Task: estimate the HISS result for dangling bond on a silicon atom with two Si and one O nearest neighbors, in the vicinity of the Al₂O₃/Si(001) interface (0.6 Å into the Si from interface 1, the upper (001) face of Si against Al2O3, total charge 0, reaction: Si• + H2S → Si-SH + H) (remark: one path at one site in one model; the bonds that change differ from those named; the released atom ends up bonded, not free; only one step of a longer route, starting from an intermediate; not checked against measurements).
Answer: saddle-point energy relative to the neutral dangling bond and H₂S at infinite separation 1.33 eV and relative energy of the final state (zero: separated neutral dangling bond and H₂S gas molecule) 0.98 eV

Task: estimate the RPBE result for three-coordinated Si bonded to one Ge, one O and one Si near the interface of HfO₂/SiO₂ on Si₀.₅Ge₀.₅(001) biaxially strained to Si (0.7 Å into the Si0.5Ge0.5 from interface 1, the upper (001) face of Si0.5Ge0.5 against SiO2, total charge 0, reaction: among the atoms of Si• + H2S, a step that breaks Ge-Si, Hf-S and S-H and forms Si-H and Si-S) (remark: one path at one site in one model; a more direct path may be much lower; not checked against measurements).
Answer: saddle-point energy relative to the neutral dangling bond and H₂S at infinite separation 1.85 eV